Computed values

At the MACE-MPA-0 (machine-learned potential) level, AsAu2Ba2BiP2Pt2 (space group P4mm) shows a K0 of 77 GPa.